First-principles data

WF6 (space group Pnma) by r2SCAN with spin–orbit coupling -> energy separation of the spin-split valence bands 0.00 meV, coefficient α of the SOC-induced valence-band spin splitting 0.00 eV Å, conduction band spin-splitting energy 0.00 meV, coefficient α of the linear-in-k spin splitting in the conduction band 0.00 eV Å
C8H8O4W (space group Aea2) by r2SCAN with spin–orbit coupling -> energy separation of the spin-split valence bands 26 meV, coefficient α of the SOC-induced valence-band spin splitting 0.16 eV Å, conduction band spin-splitting energy 0.00 meV